- Cs2KHSe2O8 in C2/m: AM05 (remark: doubtful: it includes the strain energy of another functional's geometry) E_mix (ref. Cs3HSe2O8 and K3HSe2O8, both C2/m) 1.856 meV atom⁻¹